Calculated properties

When the reaction [C6H5N]H* + HfCl4 → [C6H5N]HfCl3* + HCl at a full inhibitor layer of aniline (bound by aniline → C6H6N* + ½ H2; 3.4 per nm²) on bare WC(0001), ending in W (0.88 nm² cell) is calculated with optB88-vdW//r²SCAN+rVV10 (remark: not checked against measurements; the layer has a lower form), the ΔE_rxn (separated reactants → separated products) is 0.61 eV.
When the reaction Ru(dmpd)* + H2 → RuH* + Hdmpd on amorphous Si3N4 with 4.3 NH2 and 4.3 NH per nm², carrying the product of N-H* + Ru(dmpd)2 → N-Ru(dmpd)* + Hdmpd (1.16 nm² supercell, gas pressure 10 Pa) is calculated with transition-state theory on rev-vdW-DF2//r²SCAN+rVV10 (remark: not checked against measurements; its edge-sharing tetrahedra may be unusually reactive; one patch of a glass that a learned potential made; the precursor's own reaction is doubtful; the slab has a lower form), the Ea for desorption of the gaseous product (Arrhenius, 250 °C) is 2.36 eV and the log10(k_des/s⁻¹) of the gaseous product at 250 °C is -2.7.
We ran r²SCAN+rVV10 on the reaction MoOCl4 → MoOCl3* + Cl* (opening one of the surface's Si-Ge bonds) on Si0.5Ge0.5(100), with OH on each dimer's Si and H on its Ge, on alternate sides of the row (1.22 nm² cell) (remark: one random arrangement of the alloy; the saddle covers only part of the step; the saddle may be that of another motion) and found that its dTS(Mo–Ge) of the bond formed in the reaction is 3.79 angstrom, its dTS(Cl–Si) of the bond formed in the reaction is 2.32 angstrom, its dTS(Mo–Cl) of the bond cleaved in the reaction is 2.53 angstrom, its dTS(Ge–Si) of the bond cleaved in the reaction is 3.78 angstrom and its lower bound on the imaginary frequency of the transition state is 63 cm^-1.
When the reaction AlH3(NMe3) → AlH3* + NMe3* (AlH3(NMe3) = trihydrido(trimethylamine)aluminium) at a full inhibitor layer of butanethiol (bound by BuSH → C4H9S* + ½ H2; 6.1 per nm²) on clean (111) surface of copper (supercell area of 1.48 nm²) is calculated with optB88-vdW//r²SCAN+rVV10 (remark: not checked against measurements; includes a rearrangement of the surface; other bonds change too; the inhibitors move aside, over an unknown barrier), the E(adsorbed products) − E(separated reactants) is -0.34 eV.
We ran transition-state theory on r²SCAN+rVV10 on the reaction N-H* + MoO2Cl2 → N-MoO2Cl* + HCl on NH2/H-terminated Si(100)-(2×1) (one of each per dimer, all NH2 on the same side of the dimer row) (1.18 nm² supercell, gas pressure 10 Pa) (remark: this method missed its lab check on sticking probabilities) and found that its Arrhenius activation energy for reaction from the adsorbed state (250 °C) is 0.44 eV, its log10 A (s⁻¹), reaction from the adsorbed state, 250 °C is 12.8, its base-10 logarithm of the unimolecular rate constant from the adsorbed state in s⁻¹ at 250 °C is 8.6 and its log10 γ (γ = reaction probability per collision) at 250 °C is -1.3.
When (cyclopentadienyl)tris(dimethylamido)hafnium adsorbed on a full inhibitor layer of (dimethylamino)trimethylsilane (bound by SiMe3(NMe2) → SiC5H14N* + ½ H2; 1.9 per nm²) on clean (0001) surface of ruthenium (supercell area of 1.57 nm²) is calculated with rev-vdW-DF2//r²SCAN+rVV10 (remark: not checked against measurements), the energy of molecular adsorption, with negative values meaning bound is -0.65 eV.
We ran transition-state theory on r²SCAN+rVV10 on the reaction GaCl3 → GaCl2* + Cl* at a full inhibitor layer of (dimethylamino)trimethylsilane (bound by SiMe3(NMe2) + H* → SiC3H9* + C2H7N; 2.5 per nm²) on a-HfO2 (6.7 OH/nm²) (1.19 nm² supercell, gas pressure 10 Pa) (remark: not checked against measurements; one patch of a glass that a learned potential made; the product can fall back, so it assumes a further step that takes 1 s; with estimated vibrations) and found that its common logarithm of the net per-site reaction rate in s⁻¹ at 250 °C, competition from other reactions ignored is -11.7 and its common logarithm of the net per-site reaction rate in s⁻¹ at 350 °C, competition from other reactions ignored is -9.8.
When the reaction MoO(OH)(acac)2* + H2 → MoHO(OH)(acac)* + Hacac on AlN(0001), with NH2 on three in four of the top Al atoms and NH3 on the rest, carrying the product of N-H* + MoO2(acac)2 → N-MoO(OH)(acac)2* (1.00 nm² supercell, gas pressure 10 Pa) is calculated with transition-state theory on ωB97M-V//r²SCAN+rVV10 (remark: not checked against measurements; an unconfirmed saddle; the polar slab has an unscreened field; the precursor's own reaction is doubtful; the saddle covers only part of the step; with estimated vibrations), the log10 of the back-reaction rate constant in s⁻¹ at 250 °C is 3.0.
When the reaction C8H18O3P* + H2 → OctPO3H2 + H* at a full inhibitor layer of octylphosphonic acid (bound by OctPO3H2 + OH* → PC8H18O3* + H2O; 4.1 per nm²) on a-SiO2 (4.1 OH/nm²) (1.45 nm² supercell, gas pressure 10 Pa) is calculated with transition-state theory on optB88-vdW//r²SCAN+rVV10 (remark: r2SCAN+rVV10 missed its lab check on layers' densities and losses; one patch of a glass that a learned potential made; the loss may only thin the layer; the reference surface relaxed to a lower form; the slab has a lower form), the common logarithm of the net per-site reaction rate in s⁻¹ at 150 °C, competition from other reactions ignored is -18.1, the common logarithm of the net per-site reaction rate in s⁻¹ at 250 °C, competition from other reactions ignored is -12.4, the common logarithm of the net per-site reaction rate in s⁻¹ at 350 °C, competition from other reactions ignored is -9.5 and the common logarithm of the net per-site reaction rate in s⁻¹ at 450 °C, competition from other reactions ignored is -7.7.
When bis(ethylcyclopentadienyl)ruthenium adsorbed on a full inhibitor layer of butanethiol (bound by BuSH + OH* → C4H9S* + H2O; 5.5 per nm²) on OH-terminated wurtzite ZnO(0001) with a bridging hydroxyl density of 5.6 nm⁻² (supercell area of 1.44 nm²) is calculated with rev-vdW-DF2//r²SCAN+rVV10 (remark: not checked against measurements; the polar slab has an unscreened field), the energy of molecular adsorption, with negative values meaning bound is -0.42 eV.
We ran optB88-vdW//r²SCAN+rVV10 on bis(ethylcyclopentadienyl)ruthenium adsorbed on a full inhibitor layer of phenylphosphonic acid (bound by PhPO3H2 → PC6H6O3* + ½ H2; 4.5 per nm²), less one molecule per cell, on bare TiN(100) slab (supercell area of 1.78 nm²) (remark: not checked against measurements) and found that its energy of molecular adsorption, with negative values meaning bound is -0.94 eV.
When MoO2Cl2 adsorbed on a full inhibitor layer of butylsilane (bound by SiH3(nBu) + H* → SiC4H11* + H2; 2.7 per nm²) on a-Al2O3 (7.2 OH/nm²) (supercell area of 1.11 nm²) is calculated with transition-state theory on optB88-vdW//r²SCAN+rVV10 (remark: not checked against measurements; one patch of a glass that a learned potential made; the slab has a lower form; with estimated vibrations), the Arrhenius parameter Ea of molecular desorption at 400 °C is 0.83 eV, the log10 k_des (k_des in s⁻¹) for desorption of the intact molecule at 250 °C is 10.2, the log10 k_des (k_des in s⁻¹) for desorption of the intact molecule at 400 °C is 12.0 and the log10 k_des (k_des in s⁻¹) for desorption of the intact molecule at 550 °C is 13.1.